DFT results

LAK + defect scattering theory gives a vanadium substitutional in ruthenium (Ru) (P6_3/mmc) a residual resistivity in the dilute limit (averaged over directions) of 2.38 μΩ cm per at.%.
RPBE + defect scattering theory predicts that the point defect Vac_Zr in Al3 Zr4 (P6/mmm) (the 2e Zr site) (remark: not checked against measurements) has a residual resistivity in the dilute limit (averaged over directions) of 37.1 μΩ cm per at.%.